{"formula": "Mg2CdTe3", "sg": "Cc", "case": "interstitial Mg (Mg_i)", "xc": "r2SCAN+rVV10 with HSE06 band edges", "remark": "further charges may be stable", "unpaired electrons (charge +2)": 0.00, "unpaired electrons (charge +1)": 1}
{"formula": "InTe5", "sg": "Cm", "case": "(001) slab, half a layer of Te termination above Te and In", "xc": "r2SCAN+rVV10", "work function [eV]": 4.71}
{"formula": "WMoSe2S2", "sg": "P-6m2", "case": "Re on Mo's site, in the growth that favours it most", "xc": "r2SCAN+rVV10 with HSE06 band edges", "formation energy with Fermi level at valence band top (charge +1) [eV]": -0.26, "formation energy with Fermi level at valence band top (charge 0) [eV]": 0.95}
{"formula": "half-Heusler YNiSb", "case": "small hole polaron", "xc": "r²SCAN", "remark": "no self-trapped carrier was found", "trapping energy [eV]": 0.00}